{"compound": "NbSTe", "system": "sheet", "method": "DFT-LDA", "work function Φ [eV]": 5.28}
{"compound": "TaW", "system": "(100) film, about 8 Å thick, with Nb for the outermost Ta", "method": "r2SCAN meta-GGA", "work function Φ [eV]": 3.89}
{"compound": "cobalt ditelluride", "system": "(010) film, about 9 Å thick, with Se for the outermost Te", "method": "r2SCAN meta-GGA", "work function Φ [eV]": 5.13}
{"compound": "ScAuGe", "space_group": "P63mc", "system": "(10-10) surface, 14.9 Å film", "method": "r2SCAN meta-GGA", "work function Φ [eV]": 4.89}
{"compound": "YCu", "space_group": "Pm-3m", "system": "(110) surface, 7.3 Å film", "method": "DFT (PBEsol)", "work function Φ [eV]": 3.24}
{"compound": "layered lithium niobite", "system": "(11-20) surface, 4.3 Å film", "method": "DFT (PBE)", "work function Φ [eV]": 2.65}
{"compound": "indium(II) telluride", "space_group": "I4/mcm, tetragonal", "system": "(101) surface, 10.7 Å film", "method": "DFT (PBEsol)", "work function Φ [eV]": 4.26}
{"compound": "vanadium(IV) oxide(R)", "system": "(100) surface, 11.3 Å film", "method": "r2SCAN meta-GGA", "work function Φ [eV]": 5.65, "lab value": "VO2 (P21/c): work function = 4.81 eV"}
{"compound": "hcp metallic silver", "system": "(0001) surface, 14.1 Å film", "method": "DFT-LDA", "work function Φ [eV]": 4.92, "lab value": "Ag (fcc, Fm-3m): work function = 4.31 eV (thermionic)"}
{"compound": "CoNiSi2", "space_group": "P21, monoclinic", "system": "(001) surface, 8.8 Å film", "method": "AM05", "work function Φ [eV]": 4.58}
{"compound": "NbZrN2", "space_group": "P-6m2", "system": "(11-20) surface, 7.6 Å film", "method": "DFT (PBEsol)", "work function Φ [eV]": 3.86}
{"compound": "L12 Pt3Al", "system": "(111) surface, 8.9 Å film", "method": "DFT (PBEsol)", "work function Φ [eV]": 5.28}
{"compound": "Ce2NAs", "space_group": "R-3m", "system": "(11-20) surface, 5.6 Å film", "method": "DFT (PBEsol)", "work function Φ [eV]": 3.03}
{"compound": "boron nitride", "system": "C replacing N in a sheet, 25% C", "method": "DFT-LDA", "work function Φ [eV]": 5.71}
{"compound": "lutetium nickel borocarbide", "space_group": "I4/mmm, tetragonal", "system": "(100) surface, 6.9 Å film", "method": "r2SCAN meta-GGA", "work function Φ [eV]": 4.30}
{"compound": "WC-type niobium(III) nitride", "space_group": "P-6m2, hexagonal", "system": "(11-20) surface, 7.3 Å film", "method": "PW91", "work function Φ [eV]": 3.66, "lab value": "NbN (phase not stated): work function = 3.92 eV"}
{"compound": "ordered Zr0.5Ti0.5GeSi", "space_group": "C2, monoclinic", "system": "(100) surface, 6.6 Å film", "method": "DFT (PBE)", "work function Φ [eV]": 4.06}
{"compound": "strontium iron arsenide", "space_group": "I4/mmm, tetragonal", "system": "(101) surface, 11.3 Å film", "method": "DFT-LDA", "remark": "doubtful", "work function Φ [eV]": 4.60}
{"compound": "Pt2Rh", "space_group": "P-3m1, trigonal", "system": "(0001) surface, 13.6 Å film", "method": "DFT (PBE)", "work function Φ [eV]": 5.58}
{"compound": "NiCoO2", "space_group": "R-3m, rhombohedral", "system": "(11-20) surface, 5.6 Å film", "method": "r2SCAN meta-GGA", "work function Φ [eV]": 4.56}
{"compound": "RuB2-type osmium diboride", "system": "(100) surface, 7.2 Å film", "method": "r2SCAN meta-GGA", "work function Φ [eV]": 5.10}
{"compound": "TaW2", "space_group": "Fmmm, orthorhombic", "system": "(001) surface, 20.2 Å film", "method": "r2SCAN meta-GGA", "work function Φ [eV]": 4.93}
{"compound": "Ti3O2", "space_group": "R-3c, rhombohedral", "system": "(10-11) surface, 8.4 Å film", "method": "DFT (PBEsol)", "work function Φ [eV]": 2.93}
{"compound": "zirconium(III) nitride", "space_group": "P63/mmc, hexagonal", "system": "(10-10) surface, 8.2 Å film", "method": "DFT (PBEsol)", "work function Φ [eV]": 3.44, "lab value": "ZrN (Fm-3m): work function = 3.9 eV"}